Computed values

clean GaN(10-10) surface, surface Ga atom (bonded to H and 3 N; 0.2 Å above the adsorbate-free surface's top heavy atom) beside reacted SiH4 (split into SiH3 (on N) and H (on Ga)), coverage 1.01 per nm² by r2SCAN on r2SCAN+rVV10 geometries (remark: other products may be lower) → initial-state Bader charge of Ga (no core hole) 1.46 e, Ga Bader charge (core-hole state, incl. hole charge) 1.78 e